DFT results

PBEsol on HSE06 bands + SOC gives hole-type charge carriers in orthorhombic PbS (Pnma, no. 62) a density of states mass of all valleys at 300 K of 0.65 m_e, an effective density of states at 300 K of 1.3 ×10¹⁹ per cm³, a modelled Seebeck coefficient at 1e18 per cm3 at 300 K of 410 μV/K, a modelled highest power factor at 300 K of 9.4 μW/(cm K²), an electronic permittivity of 11.9 and a static permittivity of 50.5.